Calculations on monoclinic Mg₃SSe₂ (space group Pm, #6) with r²SCAN yield a volume per atom of 25 Å^3/atom. Calculations on tetragonal BaGeLi₂O₄ (space group I4̄2m, #121) with HSE06 yield a volume per atom of 13 Å^3/atom.